reaction cyclo[C(CC)CCCHCHCH]* → cyclo[C(C)CCCHCHCH]* + C* on Ru(10-15) by harmonic transition-state theory on rev-vdW-DF2 (remark: this method missed its lab check on barriers) → log10 of the forward rate constant in s⁻¹ (200 °C) -2.1, log10 of the forward rate constant in s⁻¹ (300 °C) 0.6, log10 of the forward rate constant in s⁻¹ (400 °C) 2.5, log10 of the backward rate constant in s⁻¹ (300 °C, per site at unit coverages) -0.7